Pnma YScO3(100) on Fm-3m Ir(100); r²SCAN+rVV10 (remark: this method missed its lab check); static dielectric constant κ of the film's parent bulk crystal perpendicular to the interface: 20.6; optical dielectric constant of the film's bulk crystal along the film normal: 4.44
Fd-3m MgAl2O4(110) on Im-3m Mo(110); r²SCAN+rVV10 (remark: this method missed its lab check); static dielectric constant κ of the film's parent bulk crystal perpendicular to the interface: 7.88; optical dielectric constant of the film's bulk crystal along the film normal: 2.94
Fm-3m BaF2 (111)/Fm-3m CoSi2 (111); r²SCAN+rVV10 (remark: this method missed its lab check); static dielectric constant κ of the film's parent bulk crystal perpendicular to the interface: 7.33; optical dielectric constant of the film's bulk crystal along the film normal: 2.30
Pnma YAlO3(001) on Im-3m Mo(110); r²SCAN+rVV10 (remark: this method missed its lab check); static dielectric constant κ of the film's parent bulk crystal perpendicular to the interface: 17.1; optical dielectric constant of the film's bulk crystal along the film normal: 3.94